First-principles data

With r²SCAN, we obtain for O12Ru3Sr4 (Pmn21, No. 31) a density of states at the Fermi energy of 0.28 per eV per atom.

Calculations on Mg3Pt4Ga4 (Immm) with r²SCAN yield a density of states at the Fermi energy of 0.37 per eV per atom.

With r²SCAN, we obtain for AgIn4MnS8 (R3m, No. 160) a density of states at the Fermi energy of 0.20 per eV per atom.

With r²SCAN, we obtain for NiPtSi4Y2 (Amm2, No. 38) a density of states at the Fermi energy of 0.34 per eV per atom.

With r²SCAN, we obtain for Ca4Cu5P6 (Cmcm, No. 63) a density of states at the Fermi energy of 0.39 per eV per atom.

With r²SCAN, we obtain for DyIn5Rh (P4/mmm, No. 123) a density of states at the Fermi energy of 0.29 per eV per atom.

With r²SCAN, we obtain for Ba5Cu2In (I4/mcm, No. 140) a density of states at the Fermi energy of 0.87 per eV per atom.

Calculations on IrMnO6Sc (P-31c, No. 163) with r²SCAN+U yield a density of states at the Fermi energy of 0.25 per eV per atom.

Calculations on Ba3O9PdTe2 (P-3m1, No. 164) with r²SCAN yield a density of states at the Fermi energy of 0.030 per eV per atom.

Calculations on Ga3La4 (R-3m, No. 166) with r²SCAN yield a density of states at the Fermi energy of 1.13 per eV per atom.

Calculations on Bi2Pt3S2 (C2/m, No. 12) with r²SCAN yield a density of states at the Fermi energy of 0.23 per eV per atom.

Calculations on EuFe4KP4 (P4/mmm, No. 123) with r²SCAN yield a density of states at the Fermi energy of 0.72 per eV per atom.

With r²SCAN, we obtain for Mg3Ru (Pmmn, No. 59) a density of states at the Fermi energy of 0.35 per eV per atom.

With r²SCAN, we obtain for CuNiPt2Sc2 (Ibam, No. 72) a density of states at the Fermi energy of 0.45 per eV per atom.

With r²SCAN, we obtain for ZrZn (Pm-3m) a density of states at the Fermi energy of 0.16 per eV per atom.

Calculations on Zr4Re2N (Fd-3m) with r²SCAN yield a density of states at the Fermi energy of 0.62 per eV per atom.

With r²SCAN, we obtain for B4Mo3Ti3 (Amm2, No. 38) a density of states at the Fermi energy of 0.35 per eV per atom.

Calculations on PdPtRhW (P4mm, No. 99) with r²SCAN yield a density of states at the Fermi energy of 0.72 per eV per atom.

With r²SCAN, we obtain for GaSbZr (Fdd2, No. 43) a density of states at the Fermi energy of 0.31 per eV per atom.

Calculations on Ca2CoO6Pt (P-1, No. 2) with r²SCAN+U yield a density of states at the Fermi energy of 0.52 per eV per atom.

With r²SCAN, we obtain for DyNi2Ge2 (I4/mmm) a density of states at the Fermi energy of 0.61 per eV per atom.

With r²SCAN, we obtain for Ga2MgPt4Sc (P4/mmm, No. 123) a density of states at the Fermi energy of 0.28 per eV per atom.

With r²SCAN, we obtain for Au4Ba2In3Zn (P-4m2, No. 115) a density of states at the Fermi energy of 0.62 per eV per atom.

Calculations on Al5CuPd6 (Immm, No. 71) with r²SCAN yield a density of states at the Fermi energy of 0.34 per eV per atom.